Calculations on Co solute in iridium(IV) oxide (IrO$_2$) (No. 136) (element-rich limits at μ$_i$ = μ$_i$(pure element) or where a vacancy formation energy reaches zero, other compounds neglected) with optB86b-vdW on r2SCAN geometries (remark: the same calculation in r2SCAN missed its lab check; this route is in doubt) yield an equilibrium activation energy of diffusion by Ir vacancies, from its most stable site (Ir-rich) of 7.15 eV and an equilibrium activation energy of diffusion by Ir vacancies, from its most stable site (O-rich) of 4.31 eV.